With r2SCAN+U, we obtain for ScVO3 [Ibca] (element: O) an energy of a vacancy of O in a face of 5.33 eV. With r2SCAN+U, we obtain for TiV3O9 [P2_1/c] (element: O, face: (1 1 0)) an energy of a vacancy of O in a face of 2.73 eV. With r2SCAN+U, we obtain for La3VO6 [Cmc2_1] an energy of a vacancy of O in a face of 5.89 eV. With r2SCAN, we obtain for BaBi2O6 [P-31m] (element: O, face: (0 0 1)) an energy of a vacancy of O in a face of 0.93 eV. With r2SCAN+U, we obtain for Ti8O13 [R-3] (element: O) an energy of a vacancy of O in a face of 4.71 eV. With r2SCAN+U, we obtain for TbVO3 [Pnma] an energy of a vacancy of O in a face of 5.14 eV. With r2SCAN, we obtain for chernovite-(Y) (YAsO4) an energy of a vacancy of O in a face of 2.15 eV. Calculations on zircon-type PrVO4 with r2SCAN yield an energy of a vacancy of O in a face of 5.01 eV. Calculations on KV3O7 [C2/m] (element: O, u: V 2) with r2SCAN+U with 2 eV on V yield an energy of a vacancy of O in a face of 2.09 eV. With r2SCAN+U, we obtain for γ-Fe2SiO4 [Fd-3m] an energy of a vacancy of O in a face of 4.63 eV. With r2SCAN, we obtain for BaV3O8 [P2_1/m] an energy of a vacancy of O in a face of 2.85 eV. Calculations on Ca2Ni3O8 [C2/m] with r2SCAN+U yield an energy of a vacancy of O in a face of 0.57 eV. With r2SCAN, we obtain for LiInGeO4 [Pnma] an energy of a vacancy of O in a face of 3.09 eV. Calculations on Mg4V2O9 [P-3c1] with r2SCAN+U yield an energy of a vacancy of O in a face of 3.57 eV. Calculations on CaBiCrO5 [Pbca] with r2SCAN+U yield an energy of a vacancy of O in a face of 2.09 eV. With r2SCAN+U, we obtain for YMoO3 [Pnma] (element: O, face: (1 0 0)) an energy of a vacancy of O in a face of 4.99 eV.